Computed values

α-quartz silicon(IV) oxide (P3_221, no. 154), hafnium-fluorine pair (Hf_Si–F_O), total spin moment of 0 μB in the +1 charge state and 1 μB in the 0 charge state, with a metastable structure in the +1 charge state by DD-r2SCAN (remark: it has rearranged away from the named sites; one charge is never the lowest (negative U); the carrier changes its orbital on the way; one vibration describes it poorly; other motions may carry the capture; such barriers missed their lab check, and real ones can be far lower) → Marcus electron-capture barrier, q = +1 0.00 eV
Si(100)-2×1 fully covered by Br-Si-Si-Br dimers, one impact of a neutral 75 eV Ar atom, 0° incidence, targeted 0.1 Å from the highest atom, which is Br, passing 0.10 Å from Br 2.1 Å over the top and 0.70 Å from Si level with the top, 0 K slab by r2SCAN molecular dynamics (remark: one trajectory, not a mean) → projectile–Br distance of closest approach 1.24 Å, projectile–Si distance of closest approach 3.29 Å, highest single-atom silicon recoil energy in the target 25.37 eV, highest single-atom bromine recoil energy in the target 54.19 eV
Te on Si's site near the interface of pseudomorphic Si0.75Ge0.25 on Si(001), depth 2.0 Å in Si (interface 1), site coordinated by 4 Si by HSE (remark: one site in one model) → integrated spin density in charge state +2 0.00 Bohr magnetons, Te–Si bond length, the shortest bond of the Te atom, in charge state +2 2.616 Å, IAO atomic charge of Te for the defect in charge state +2 0.39 e
Ag (Fm-3m), Nb on Ag's site at the intrinsic stacking fault on (111) by RPBE on r2SCAN geometries (remark: not checked against measurements) → E_seg at the site nearest the fault plane, negative for binding 0.041 eV, E_seg at the most stable site near the fault, negative for binding 0.004 eV
SiH3N(CH3)2(ads) → SiH2N(CH3)2(ads) + H(ads) on Mo3Si(110) (Si termination, F precoverage 14.8 nm⁻²), cell cross-section 1.35 nm^2 by r2SCAN+rVV10//rev-vdW-DF2 (remark: the same calculation in rev-vdW-DF2 missed its lab check on clean surfaces' barriers; the surface itself rearranges; counts from the reactant's rearranged layer; the top may be too high, as its layer is in a higher form than the reactant's; may include a further rebuilding of the surface; any barrier to entering the layer is left out; the saddle is mainly another motion than the bond's breaking) → E_TS − E(gas-phase reactant) 0.12 eV
3C-carborundum, silicon self-interstitial (Si_i), net spin moment: 1 μB for charge +1, 0 μB for charge 0 by HISS + one-dimensional multiphonon theory with HSE06 coupling (remark: one charge is never the lowest (negative U); from an extrapolated curve; other routes probably dominate; such values missed their lab check badly, and real capture can be far faster) → hole capture cross section by direct multiphonon emission at 300 K for the defect in charge state 0 2.7e-24 cm²
amorphous Ti36Si24O40 (a-Ti36Si24O40), structure obtained by quenching the liquid by GGA-PBEsol (remark: its elements have begun to separate, so it may depend on the cell's size; a learned potential made the glass) → density of states at the Fermi level 0.46 states/(eV atom)
ZnMgSe2 (P-4m2, no. 115), substitutional indium on the zinc site (In_Zn), ordered alloy by r2SCAN+rVV10 with HSE06 band edges (remark: a further charge may be stable; this method missed its lab check) → highest stable defect charge state 1 e, q_min (lowest stable charge state) 0.00 e
cubic diamond (carbon), oxygen-beryllium pair (O_C–Be_C), charge -1, Cs symmetry, atom: the defect's O, with 2 C and 1 Be as neighbours by r²SCAN → largest principal self-force constant with all other atoms frozen 35.4 eV/Å², intermediate principal value of the onsite force-constant tensor Φ_ii (all other atoms clamped) 32.3 eV/Å², minimum principal value of the onsite force-constant tensor Φ_ii (all other atoms clamped) 21.7 eV/Å²
cleavage of the Si–N bond of the silicon nitride cluster model SiF3-NHSiH3 by HF in aqueous solution, 6 added explicit waters, c(etchant) = 1 mol/L, along the associative path by ωB97M-V/C-PCM//B3LYP-D4 (remark: this method missed its lab check; ωB97M-V's Si-N barriers are far below those from measured etch rates) → ΔG‡(25 °C, largest rise from reactants or any earlier minimum) 48.9 kJ mol⁻¹, per-bond log10 TST rate (rate in s⁻¹) for 1 M etchant at T = 25 °C 4.2
Cl at the Σ17 (530)[001] symmetric tilt boundary in bcc W, replacing W at the most open boundary site, coverage of one solute atom per 0.88 nm² by r²SCAN (remark: this method missed its lab check; the solute relaxes over 1 Å off that site) → E_seg relative to a substitutional site in bulk W (negative if bound) -2.48 eV
SiH3CH3 adsorbed on Si-terminated TaSi2(10-12) precovered with 6.5 I per nm², 1.53 nm² cell by rev-vdW-DF2 (remark: the surface itself rearranges; an adsorbed state may be short-lived) → net adsorbate charge (Bader partitioning of the electron density) -0.02 e, work-function difference between the surface with and without the adsorbate 0.01 eV, largest harmonic frequency of the adsorbed species 3023 1/cm
wurtzite aluminium nitride, zinc-oxygen pair (Zn_Al–O_N), charge +1, spin 1/2, about Cs symmetry, nucleus: O with 3 Al at 1.88 to 1.91 Å and 1 Zn at 2.15 Å, part of the defect, 3.34 Å from the atom with the most spin by DD-PBE0 on HSE06 geometries → a_iso(¹⁷O) 2.88 MHz, anisotropic ¹⁷O hyperfine coupling constant b (A∥ = a + 2b) -0.69 MHz, ¹⁷O NQCC 0.78 MHz, spin-up minus spin-down electron count in the atom's Voronoi cell 0.000 electrons
C interstitial at the coincidence-site interface between θ-CuAl2(001) (Al-terminated) and WC-type TaN(0001) (N-terminated), most stable interstitial site, 1.08 nm² per solute atom, 3:15 coincidence of surface unit cells, 15° in-plane rotation, strain in TaN of 0.1% and -3.7% by r²SCAN (remark: not checked against measurements; an idealized interface, with no sites tried inside the TaN) → E_segr vs interstitial solute in bulk CuAl2 (<0 = bound) -0.53 eV
amorphous ternary oxide containing gallium and zinc in a mole ratio of 1 to 1, Ga atom (with a share of the trapped electrons; neighbours O at 1.86, 1.97 and 2.11 Å; nearest metal Zn at 2.59 Å; 1.55 Å from the defect) at an O vacancy (charge 0; the missing O was bonded to 2 Ga and 1 Zn; nearest metals Ga at 1.6 Å, Zn at 1.7 Å, Ga at 2.8 Å, Zn at 3.0 Å and Ga at 3.2 Å) by r²SCAN (remark: a learned potential made the glass) → sphere-projected s population difference for the same atom (defective minus defect-free) 0.14
bare anatase TiO2(101), surface Ti atom (bonded to 5 O, and to F of the adsorbate; 0.8 Å below the adsorbate-free surface's top heavy atom) beside intact adsorbed BF3, coverage 0.86 per nm² by r2SCAN ΔSCF on r2SCAN+rVV10 geometries (remark: its lab check passed, but had no case like this; its calibration, in a metal, may not carry over; less sure for a transition metal in a compound) → Ti 2p3/2 binding energy (referenced to the vacuum level of the adsorbate-free surface, calibrated to one measured line) 463.64 eV
SiH4* → SiH3* + H* on Ru(10-15) already carrying 8.9 × 10¹⁴ O adatoms/cm², cell cross-section 1.35 nm^2 by RPBE//rev-vdW-DF2 (remark: the layer rearranges into a higher form than its reference, and a lower one may exist; it may split as it lands; the search may have missed a lower arrangement of the layer; the saddle is mainly another motion than the bond's breaking) → barrier height from the adsorbed reactant to the transition state 0.15 eV
hexagonal boron nitride, silicon-beryllium pair (Si_B–Be_B), at the measured lattice, charge +1, spin 1/2, about C1 symmetry, nucleus: N with 3 B at 1.42 to 1.45 Å, 2.45 Å from the atom with the most spin by PBEsol on HSE06 geometries → isotropic ¹⁴N hfcc 0.58 MHz, ¹⁴N dipolar HFCC A_dip (A∥ = A_iso + 2A_dip) 1.78 MHz, C_Q(¹⁴N) -0.63 MHz, spin-up minus spin-down electron count in the atom's Voronoi cell 0.035 electrons
gaseous In(OiPr)3, name: triisopropoxoindium by binary-encounter-Bethe (BEB) theory on G0W0 levels//ωB97X-D3(BJ) (remark: not checked against measurements) → Maxwell-averaged electron ionisation rate coefficient ⟨σv⟩ at T_e = 2 eV 6.8e-16 m³/s, Maxwell-averaged electron ionisation rate coefficient ⟨σv⟩ at T_e = 3 eV 6e-15 m³/s, Maxwell-averaged electron ionisation rate coefficient ⟨σv⟩ at T_e = 5 eV 4.2e-14 m³/s, Maxwell-averaged electron ionisation rate coefficient ⟨σv⟩ at T_e = 10 eV 2.3e-13 m³/s
wurtzite gallium mononitride (P6_3mc, no. 186), nitrogen-iron pair (N_i–Fe_Ga), charge 0, spin 2, about Cs symmetry, nucleus: N with 3 Ga at 1.92 to 1.95 Å and 1 Fe at 1.99 Å, 1.99 Å from the atom with the most spin, mean of 2 alike by HSE → N_p↑ − N_p↓ in the atom's PAW sphere 0.067 electrons
gas-phase reaction Hf(MeCp)2(CH3)2 + Si(OH)(CH3)(OSiH3)2 → Hf(OSi(CH3)(OSiH3)2)(MeCp)(CH3)2 + MeCpH, second reactant: a molecular model of a silanol beside a methyl; surface modeled: a low-k organosilicate; MeCpH: 1-methylcyclopentadiene by r2SCAN-D4//ωB97X-D3(BJ) (remark: not checked against measurements; part of the path wasn't followed, so the barrier may be higher) → activation enthalpy at 298 K relative to the separated reactants on the singlet surface 35.1 kJ mol⁻¹
wet-etch step in which HF in water breaks the Ta-O bond of the Ta2O5 cluster model TaO(OH)2-OTaO(OH)2, 1 additional explicit water molecule(s), 1 M etchant, pathway starting with coordination of the new group to the metal by ωB97M-V/SMD//B3LYP-D4 (remark: this method missed its lab check; the change with temperature is unreliable; the metal has fewer neighbors than in many solids, so may react far more easily than its film; the metal may hold too few waters; ωB97M-V's barriers on metals are below measured ones; forms with a further bridge, which can be much lower, were left out) → ΔG‡(80 °C, largest rise from reactants or any earlier minimum) 58.7 kJ mol⁻¹, per-bond log10 TST rate (rate in s⁻¹) for 1 M etchant at T = 80 °C 4.2
β-trisilicon tetranitride, titanium-phosphorus pair (Ti_Si–P_Si), lowest-energy configuration for each charge state by HSE (remark: not checked against measurements) → lowest eigenvalue of the elastic dipole tensor in charge state +1, with the Fermi level at the VBM (positive for lattice expansion) 2.3 eV, elastic dipole P_mid (intermediate eigenvalue, positive for outward expansion of the crystal), charge +1, E_F = VBM 5.3 eV, largest eigenvalue of the defect force-dipole tensor at charge +1, with the Fermi level at the valence band edge (positive when the defect expands the lattice) 10.0 eV
GaAs(110) with OH on every surface Ga and H on every surface As, one per atom, reaction O-H* + SiH3(NiPr2) → O-SiH3* + HNiPr2 (first ligand exchange), periodic surface cell, 1.35 nm² by HSE06-D3(BJ)//r2SCAN+rVV10 (remark: r2SCAN+rVV10 missed its lab check on barriers) → activation energy with respect to the adsorbed reactant 0.71 eV, E_TS relative to separated reactants 0.00 eV, activation energy of the reverse reaction starting from the adsorbed products 1.39 eV, overall activation energy, largest rise from any state to a later one, with desorption included 0.71 eV